{"formula": "4-layer stack of WSi2N4 in AbBcBbA BcCaCcB CaAbAaC BcCaCcB stacking", "case": "bottom-up stacking notation, uppercase anions", "xc": "DFT (LDA)", "remark": "not checked against measurements", "mean electrostatic potential at layer 2's atoms minus layer 1's (from the bottom) [mV]": 140.7, "mean electrostatic potential at layer 3's atoms minus layer 2's (from the bottom) [mV]": 137.0, "mean electrostatic potential at layer 4's atoms minus layer 3's (from the bottom) [mV]": -136.9}
{"formula": "In1 P1", "sg": "#216", "case": "Mg on In's site at the P core of the 90° Shockley partial, Burgers vector 1/6⟨112⟩, line along ⟨110⟩, glide plane (111), core structure: glide set, with the double-period reconstruction, one defect per 16.7 Å of line", "xc": "HSE06 on r²SCAN geometries", "remark": "not checked against measurements", "most stable charge state (at the core, Fermi level at mid-gap) [e]": -1, "most stable charge state (in the bulk, Fermi level at mid-gap) [e]": -1}
{"formula": "glassy LaAlO₃", "case": "one Kr atom", "xc": "r²SCAN on r²SCAN+rVV10 geometries", "remark": "not checked against measurements; a learned potential made the glass; in some cells a lower path may be missing, or the energy may include a settling of the glass, or what the saddle joins is unconfirmed, or the barrier is only a lower bound for its path, or counted from a lower form of the glass", "barrier to diffusion (highest point of the easiest path through the glass, relative to the lowest site, median over 5 cells) [eV]": 2.97}
{"formula": "alpha-Ge", "case": "lithium interstitial neighboring an aluminum substitutional, at the measured lattice, charge 0, atom: Ge with 3 Ge at 2.44 to 2.48 Å, 1 Al at 2.48 Å and 1 Li at 2.80 Å, 2.5 Å from the defect", "xc": "PBEsol ΔSCF on r²SCAN geometries", "remark": "such values missed their lab check; one k-point can split like atoms by about 0.3 eV", "core-level Ge 2p binding-energy shift (relative to the perfect crystal) [eV]": -0.25}
{"formula": "corundum (Al₂O₃)", "case": "rhodium-for-aluminum substitution, charge -3, spin 1/2, about C1 symmetry, nucleus: O with 3 Al at 1.78 to 1.88 Å, 2.56 Å from the atom with the most spin", "xc": "hybrid DFT (HSE06)", "remark": "this charge is never the stable one", "net p spin on the atom (in its PAW sphere) [electrons]": 0.013}
{"formula": "bare Mo(110)", "case": "one impact of a neutral 25 eV Ar atom, incident along the normal, aimed at a point 0.1 Å from the highest Mo atom, on a line that passes 0.10 Å from Mo at the top and 1.47 Å from Mo 2.1 Å below the top, slab at 0 K, at the moment of the greatest force on the projectile", "xc": "RPBE on r²SCAN geometries", "remark": "not checked against measurements; one trajectory, not a mean", "potential energy (relative to the slab at rest and the projectile far away) [eV]": 19.25}
{"formula": "non-crystalline In-Ga oxide of metal composition In:Ga = 1:1", "case": "O atom (bonded to 3 In and 1 Ga at 1.89 to 2.59 Å), sample 5, generated by quenching, no defect introduced", "xc": "DFT (r2SCAN)", "remark": "such values missed their lab check; a learned potential made the glass", "quadrupole coupling C_Q of ¹⁷O [MHz]": -3.34, "field-gradient asymmetry η": 0.62}
{"formula": "CuInP₂S₆-type monolayer of AgBiP₂Se₆", "case": "up-polarized, optimized from a polar initial structure", "xc": "DFT (PBEsol)", "remark": "not checked against measurements", "valence band maximum relative to the vacuum above [eV]": -5.494, "conduction band minimum relative to the vacuum above [eV]": -4.085}
{"formula": "rutile GeO₂", "sg": "#136", "case": "silicon-for-germanium substitution neighboring an antimony-for-germanium substitution, charge state +1, C_2v symmetry", "xc": "PBEsol at r²SCAN's lattice", "mean distance from Si to 4 O neighbours (for the defect's Si) [Å]": 1.784}
{"formula": "ZB GaAs", "case": "zinc-for-gallium substitution neighboring gallium on the arsenic site, charge 0, spin 1/2, about Cs symmetry, nucleus: As with 4 Ga at 2.45 to 2.46 Å, 4.02 Å from the atom with the most spin, mean of 2 alike", "xc": "hybrid DFT (HSE06)", "remark": "probably depends on the cell's size; the isotropic part lacks core polarization; in a test radical the isotropic part was over 25% off the all-electron value", "isotropic ⁷⁵As hyperfine coupling a [MHz]": 30.4, "axial ⁷⁵As hyperfine coupling b (A∥ = a + 2b) [MHz]": 24.1}
{"formula": "Si₃N₄(0001) (β phase, NH₂: 6.0 nm⁻², NH: 6.0 nm⁻²)", "case": "C atom (in C9H24N3Zr; bonded to 2 H, N and C; one of 3 alike) of the adsorbed product of the step N-H* + Zr(NEtMe)4 → N-Zr(NEtMe)3* + HNEtMe, adsorption density 0.67 nm⁻²", "xc": "r²SCAN on r²SCAN+rVV10 geometries", "remark": "the product may have lower forms", "Bader charge of C (ground state) [e]": 0.39, "Bader charge of C (with the core hole, counting its charge) [e]": -0.74, "adsorbate's gain of Bader electrons with the core hole (which overstates the charge transfer)": 0.12, "range of the initial-state C 1s shifts over the like atoms (highest less lowest) [eV]": 0.21}
{"formula": "amorphous In2O3", "case": "O atom (bonded to 3 In at 2.12 to 2.17 Å), defect-free, quenched sample 6", "xc": "HSE06 on r²SCAN geometries", "remark": "such values missed their lab check; a learned potential made the glass", "quadrupole coupling C_Q of ¹⁷O [MHz]": 5.12}
{"formula": "low quartz (SiO₂)", "case": "zirconium-for-silicon substitution neighboring a boron-for-silicon substitution, charge 0, spin 1/2, about C1 symmetry, nucleus: Si with 4 O at 1.61 to 1.63 Å, 3.9 Å from the atom with the most spin", "xc": "DD-PBE0 on HSE06 geometries", "remark": "the isotropic part lacks core polarization", "isotropic ²⁹Si hyperfine coupling a [MHz]": 1.54, "axial ²⁹Si hyperfine coupling b (A∥ = a + 2b) [MHz]": -0.16}
{"formula": "the reaction SiH3CH3* → CH3* + SiH3* on Si-terminated tetragonal WSi2(112) precovered with 6.4 Br per nm²", "case": "1.24 nm² cell", "xc": "rev-vdW-DF2", "remark": "this method missed its lab check on clean surfaces' barriers; the surface itself rearranges; the layer has a lower arrangement that the search missed; the layer rearranges into a higher form than its reference, and a lower one may exist; only an estimate, as no saddle converged", "activation barrier from the adsorbed reactant [eV]": 2.42}
{"formula": "an extra O atom in amorphous Ru70Ta30", "case": "in one cell, at the most stable site, with nearby atoms Ta 2.02, Ta 2.07, Ta 2.09, Ru 2.27 Å away, without zero-point energy", "xc": "RPBE on rescaled r²SCAN geometries", "remark": "not checked against measurements; the glass itself settled at a site, which makes this unsure; a most stable site has a host atom moved to another place, and a lower one may have been missed; a learned potential made the glass", "solution energy at the most stable site (per atom, from triplet O2 gas) [eV]": -2.00}
{"formula": "the reactant complex of the gas-phase ligand exchange RhCl3 + SiH3N(CH3)2 → Rh(N(CH3)2)Cl2 + SiH3Cl", "case": "singlet", "xc": "PW6B95-D3(BJ)//ωB97X-D3(BJ)", "remark": "not checked against measurements; a ground state's spin is unsure", "enthalpy at 298 K relative to the separated reactants [kJ/mol]": -174.6}